DFT results

We ran PBEsol on CsW2P2 in I4/mmm, no. 139 (remark: doubtful) and found that its near-Fermi-level density of states (DOS, window half-width ≈ 0.2 eV) is 0.144 states/eV per atom.
When AlZrN2 in R-3m, no. 166 is calculated with PBEsol, the near-Fermi-level density of states (DOS, window half-width ≈ 0.2 eV) is 0.245 states/eV per atom and the average Fermi velocity is 6.832 10⁵ m/s.
When TaNbMo2P4 in Imm2 (-1.6% biaxial strain in the (100) plane) is calculated with PBE, the near-Fermi-level density of states (DOS, window half-width ≈ 0.2 eV) is 0.475 states/eV per atom, the energy difference ΔE with respect to the unstrained lattice is 9.999 meV/atom and the ⟨σ∥⟩ (tension positive) is -6.463 GPa.
When phi-AgIn2 is calculated with PBEsol, the near-Fermi-level density of states (DOS, window half-width ≈ 0.2 eV) is 0.396 states/eV per atom.
When Ni4SiGe3 in Pm (+2% biaxial strain in the (001) plane) is calculated with PBE, the near-Fermi-level density of states (DOS, window half-width ≈ 0.2 eV) is 0.298 states/eV per atom, the energy difference ΔE with respect to the unstrained lattice is 7.200 meV/atom and the ⟨σ∥⟩ (tension positive) is 4.099 GPa.
We ran PBE on antiperovskite Sc3InN in Pm-3m and found that its near-Fermi-level density of states (DOS, window half-width ≈ 0.2 eV) is 0.471 states/eV per atom.
When Mg2CuZnO4 in Amm2, no. 38 is calculated with PBE, the near-Fermi-level density of states (DOS, window half-width ≈ 0.2 eV) is 0.472 states/eV per atom, the spin polarisation of the electronic states near the Fermi level is -92.79 % and the largest local magnetic moment (spin contribution) is 0.604 Bohr magnetons.
When Ag3Cu2In in P-6m2, no. 187 (+3% biaxial strain in the (0001) plane) is calculated with SCAN, the near-Fermi-level density of states (DOS, window half-width ≈ 0.2 eV) is 0.273 states/eV per atom.
When ordered Sn0.25Si0.25Ge0.5 in P3m1, no. 156 is calculated with PBE, the near-Fermi-level density of states (DOS, window half-width ≈ 0.2 eV) is 0.086 states/eV per atom.
We ran GFN1-xTB (tight binding) on Ge4Si3C in Cm, no. 8 and found that its near-Fermi-level density of states (DOS, window half-width ≈ 0.2 eV) is 0.184 states/eV per atom.
We ran SCAN on elemental bismuth (Bi) in Im-3m, no. 229 and found that its near-Fermi-level density of states (DOS, window half-width ≈ 0.2 eV) is 0.621 states/eV per atom and its average Fermi velocity is 14.07 10⁵ m/s.
When ordered Hf0.8Zr0.2N in R-3m, no. 166 (+0.5% uniaxial strain along [11-20]) is calculated with PBEsol, the near-Fermi-level density of states (DOS, window half-width ≈ 0.2 eV) is 0.328 states/eV per atom, the energy difference ΔE with respect to the unstrained lattice is 0.270 meV/atom and the σ_uniaxial (tensile > 0) is 1.673 GPa.
We ran PBEsol on In3Cu3Sn2 in Pmm2, no. 25 and found that its near-Fermi-level density of states (DOS, window half-width ≈ 0.2 eV) is 0.376 states/eV per atom.
We ran PBE on MnCo6Pt in P4/mmm (+1.5% biaxial strain in the (100) plane) (remark: doubtful: the average over energy may be far from the value at the Fermi level itself, and can even change the other way) and found that its near-Fermi-level density of states (DOS, window half-width ≈ 0.2 eV) is 1.566 states/eV per atom and its spin polarisation of the electronic states near the Fermi level is -22.71 %.
We ran r2SCAN on WCrP2I2 in P-6m2 and found that its near-Fermi-level density of states (DOS, window half-width ≈ 0.2 eV) is 0.629 states/eV per atom.
When HfWS3Se in P3m1, no. 156 is calculated with LDA, the near-Fermi-level density of states (DOS, window half-width ≈ 0.2 eV) is 0.328 states/eV per atom.
We ran rSCAN on Cu2NiSn in Pm, no. 6 and found that its near-Fermi-level density of states (DOS, window half-width ≈ 0.2 eV) is 0.435 states/eV per atom.
When Hf3NiSi4 in Pm, no. 6 (+2.25% biaxial strain in the (010) plane, other dimensions held) is calculated with PBE, the near-Fermi-level density of states (DOS, window half-width ≈ 0.2 eV) is 0.533 states/eV per atom.
When bcc elemental tantalum is calculated with PBE, the near-Fermi-level density of states (DOS, window half-width ≈ 0.2 eV) is 1.265 states/eV per atom and the average Fermi velocity is 6.303 10⁵ m/s.
When purple plague (gold dialuminide) is calculated with rSCAN, the near-Fermi-level density of states (DOS, window half-width ≈ 0.2 eV) is 0.291 states/eV per atom and the average Fermi velocity is 11.34 10⁵ m/s.
When an isolated sheet of ZrSnS2Se2 (-1% biaxial strain in its plane) is calculated with PBEsol, the near-Fermi-level density of states (DOS, window half-width ≈ 0.2 eV) is 0.163 states/eV per atom, the energy difference ΔE with respect to the unstrained lattice is 1.969 meV/atom and the mean in-plane stress (σxx + σyy)/2 (negative in compression) is -0.780 N/m.
In the lab, unstrained Fe0.5Ni0.5 (alloy, Fm-3m) shows an ordered moment of 2.54 μB (single crystal, for Fe, 300 K, disordered, neutron scattering). We ran PBE on L10 NiFe in P4/mmm, no. 123 (+1% biaxial strain in the (001) plane, other dimensions held) and found that its near-Fermi-level density of states (DOS, window half-width ≈ 0.2 eV) is 0.653 states/eV per atom, its average Fermi velocity is 4.451 10⁵ m/s, its spin polarisation of the electronic states near the Fermi level is -49.73 %, its largest local magnetic moment (spin contribution) is 2.672 Bohr magnetons, its energy difference ΔE with respect to the unstrained lattice is 2.733 meV/atom and its ⟨σ∥⟩ (tension positive) is 4.146 GPa.
When HfNbSe4 in P2/m, no. 10 (at 2 GPa) is calculated with PBE+D3(BJ), the near-Fermi-level density of states (DOS, window half-width ≈ 0.2 eV) is 0.421 states/eV per atom.
We ran PBE on Ta2NbW3 in Cmmm and found that its near-Fermi-level density of states (DOS, window half-width ≈ 0.2 eV) is 0.736 states/eV per atom.
We ran PBE on Pt3Se4Te2 in C2/m, no. 12 (at 1 GPa) (remark: doubtful) and found that its near-Fermi-level density of states (DOS, window half-width ≈ 0.2 eV) is 0.307 states/eV per atom.
When Fe2Co2N in P4/mmm, no. 123 (at 10 GPa) is calculated with LAK, the near-Fermi-level density of states (DOS, window half-width ≈ 0.2 eV) is 0.533 states/eV per atom, the spin polarisation of the electronic states near the Fermi level is -73.49 % and the largest local magnetic moment (spin contribution) is 2.839 Bohr magnetons.
We ran SCAN on gallium(III) antimonide (GaSb) in R-3m, no. 166 (at 2 GPa) and found that its near-Fermi-level density of states (DOS, window half-width ≈ 0.2 eV) is 0.484 states/eV per atom and its average Fermi velocity is 13.54 10⁵ m/s.
When carborundum (SiC) in P6_3/mmc, no. 194 (+2% uniaxial strain along [11-20]) is calculated with PW91, the near-Fermi-level density of states (DOS, window half-width ≈ 0.2 eV) is 0.109 states/eV per atom.
We ran SCAN on HfNi5 in F-43m, no. 216 and found that its near-Fermi-level density of states (DOS, window half-width ≈ 0.2 eV) is 0.655 states/eV per atom.
We ran SCAN on La2PtZn in P4/mmm, no. 123 and found that its near-Fermi-level density of states (DOS, window half-width ≈ 0.2 eV) is 0.739 states/eV per atom and its average Fermi velocity is 4.568 10⁵ m/s.
We ran PBE on Zr6GaSn in P-6m2, no. 187 (-1% biaxial strain in the (0001) plane) (remark: doubtful: the average over energy may be far from the value at the Fermi level itself, and can even change the other way) and found that its near-Fermi-level density of states (DOS, window half-width ≈ 0.2 eV) is 0.634 states/eV per atom.
We ran vdW-DF-C09 on BiP3Se2Te4 in Imm2, no. 44 (at 6 GPa) and found that its near-Fermi-level density of states (DOS, window half-width ≈ 0.2 eV) is 0.507 states/eV per atom.